| Compound | Symmetry | System | Theory | Result |
|---|---|---|---|---|
| orthorhombic AgMnSnO4 | Pmc21, no. 26 | - | PBE+U | length of lattice vector a 3.068 Å; b 5.980 Å; unit cell dimension c 10.09 Å |
| tetragonal BiSbO4 | P-4m2, no. 115 | at 4 GPa | PBE | length of lattice vector a 3.652 Å; unit cell dimension c 5.772 Å; theoretical density 8.513 g/cm³; average nearest-neighbor distance ⟨d_NN⟩ 2.172 Å; d_min(Sb–first shell) 2.069 Å; maximum distance from Sb to its first-shell neighbors 2.069 Å |
| orthorhombic Fe9Pt2Ge | Cmmm, no. 65 | - | PBE | length of lattice vector a 5.216 Å; b 15.73 Å; unit cell dimension c 3.702 Å; theoretical density 10.55 g/cm³; average nearest-neighbor distance ⟨d_NN⟩ 2.576 Å; d_min(Pt–first shell) 2.608 Å |
| trigonal W2MoO9 | P-3m1, no. 164 | (11-20) plane strained biaxially by -1.2% | PBEsol | length of lattice vector a 5.342 Å; unit cell dimension c 6.505 Å; theoretical density 6.209 g/cm³; average nearest-neighbor distance ⟨d_NN⟩ 1.878 Å; d_min(O–first shell) 1.844 Å; maximum distance from O to its first-shell neighbors 1.914 Å |